First-principles data

[DFT (r2SCAN)] Rh3Pb2S2 in #166: ρ = 9.794 g/cm³, average nearest-neighbor distance = 2.474 Å, lattice constant a = 5.755 Å, length of lattice vector c = 13.96 Å, avg. NN distance at the S site (3 neighbors) = 2.316 Å; vs observed: density 9.74 g/cm³ (rhodplumsite), a = 5.73 Å (rhodplumsite)
[DFT-PBE] ordered Hf0.5Zr0.5NBr, two-dimensional crystal, in-plane uniaxial ε = +3%, ⊥ shortest lattice translation: ionization energy = 6.11 eV